DFT-r2SCAN predicts that Sn2Sb2O5 [#20] has a total magnetic moment per atom of 0.00 μB per atom.

DFT-r2SCAN gives ordered Cs0.75Rb0.25Au [#194] a total magnetic moment per atom of 0.00 μB per atom.

r2SCAN+rVV10 predicts that the aluminum zirconium molybdenum sulfide AlZrMoS5 [#143] has a total magnetic moment per atom of 0.00 μB per atom.

r2SCAN+rVV10 gives CuTiSbS4 [#12] a total magnetic moment per atom of 0.00 μB per atom.

r2SCAN+U+rVV10 predicts that the rubidium manganese iodide Rb7Mn2I11 [#5] (remark: the magnetic order is undecided) has a total magnetic moment per atom of 0.00 μB per atom.

r2SCAN+rVV10 predicts that GeWO5 [#46] has a total magnetic moment per atom of 0.00 μB per atom.

PBE0 gives FeRhO3 [P63/mmc] a total magnetic moment per atom of 0.00 μB per atom.

DFT-r2SCAN predicts that the cesium lead zinc oxide Cs2PbZnO4 [#82] has a total magnetic moment per atom of 0.00 μB per atom.

DFT-r2SCAN predicts that the lithium nickel iridium oxide LiNi2IrO6 [#146] has a total magnetic moment per atom of 0.00 μB per atom.

DFT-r2SCAN predicts that the lithium manganese nitride LiMn2N3 [#166] has a total magnetic moment per atom of 0.00 μB per atom.

r2SCAN+U gives the barium zinc iron fluoride BaZnFeF7 [#14] (remark: the magnetic order is undecided) a total magnetic moment per atom of 0.00 μB per atom.

r2SCAN+rVV10 predicts that ordered Hg0.4Cd0.6Se [#156] has a total magnetic moment per atom of 0.00 μB per atom.